Simulation summary

compound  theory  remark  thermodynamic threshold (T = 0 K) [eV]
O-atom loss on electron ionization of gaseous Si(O)H<sub>2</sub> (products: SiH<sub>2</sub>⁺ + O + 2 e⁻)  CCSD(T)//ωB97X-D3(BJ)  not checked against measurements  15.35
gas-phase dissociative electron attachment e⁻ + BMeCl2 → BMeCl⁻ + Cl  CCSD(T)//ωB97X-D3(BJ)  not checked against measurements  4.48
gas-phase ion-pair formation e⁻ + Mo(NMe2)3 → Mo(NMe2)2⁺ + NMe2⁻ + e⁻  r2SCAN-D4//ωB97X-D3(BJ)  not checked against measurements  8.25
gas-phase negative ion formation via e⁻ + SiFI2 → SiI2⁻ + F  CCSD(T)//ωB97X-D3(BJ)  not checked against measurements  2.90
gas-phase electron-impact dissociative ionization GeF<sub>2</sub>(OH)<sub>2</sub> + e⁻ → F⁺ + GeF(OH)<sub>2</sub> + 2e⁻  PBE0-D3(BJ)//ωB97X-D3(BJ)  not checked against measurements  22.65
the gas-phase dissociative ionization e⁻ + AlH2(OSiH3) → AlH2⁺ + SiH3O + 2 e⁻  PBE0-D3(BJ)//ωB97X-D3(BJ)  not checked against measurements  12.75
gas-phase dissociative ionization e⁻ + Zn(CH2Ph)Cl → ZnCl⁺ + CH2Ph + 2 e⁻  r2SCAN-D4//ωB97X-D3(BJ)  not checked against measurements  11.54
gas-phase dissociative ionization e⁻ + WO2(OMe) → WO(OMe)⁺ + O + 2 e⁻  ωB97M-V//ωB97X-D3(BJ)  not checked against measurements; a ground state's spin is unsure  14.88
ClO<sub>2</sub> + O⁻ channel of DEA to gaseous ClO<sub>3</sub>  CCSD(T)//ωB97X-D3(BJ)  not checked against measurements  0.11
dissociative attachment of a free electron to CClBr<sub>2</sub>I (gas phase, products CClBr<sub>2</sub>⁻ and I)  r2SCAN-D4//ωB97X-D3(BJ)  not checked against measurements  -0.73
O-atom loss on electron ionization of gaseous RhOF<sub>2</sub> (products: RhF<sub>2</sub>⁺ + O + 2 e⁻)  ωB97M-V//ωB97X-D3(BJ)  not checked against measurements; unsure, as CCSD(T) disagrees  13.57
the gas-phase dissociative ionization e⁻ + GaH(NH2) → GaH + NH2⁺ + 2 e⁻  PBE0-D3(BJ)//ωB97X-D3(BJ)  not checked against measurements  13.29
PH + H⁻ channel of DEA to gaseous PH<sub>2</sub>  CCSD(T)//ωB97X-D3(BJ)  not checked against measurements  2.52
gas-phase dipolar dissociation e⁻ + Zn(SiH<sub>3</sub>) → Zn⁺ + SiH<sub>3</sub>⁻ + e⁻  ωB97M-V//ωB97X-D3(BJ)  not checked against measurements  8.61
the gas-phase ion-pair formation e⁻ + RuF2(CO)4 → RuF(CO)4⁺ + F⁻ + e⁻  B2GP-PLYP-D3(BJ)//ωB97X-D3(BJ)  not checked against measurements  8.12
the gas-phase ion-pair formation e⁻ + CoCp(OH2) → Co(OH2)⁺ + Cp⁻ + e⁻  r2SCAN-D4//ωB97X-D3(BJ)  not checked against measurements  8.19